Computed values

At the r2SCAN on HSE06 geometries level, a S–vacancy defect pair ($\mathrm{S_{N}}$–$\mathrm{Va_{Ga}}$) in wurtzite gallium nitride (charge +1, spin 3/2, about C3v symmetry, nucleus: Ga with 4 N at 1.93 to 1.94 Å, 1.93 Å from the atom with the most spin, mean of 6 alike) (remark: the ground state is unsure) shows a ⁶⁹Ga quadrupolar coupling constant C$_Q$ of 8.93 MHz and a spin-up minus spin-down electron count in the atom's Voronoi cell of -0.007 electrons.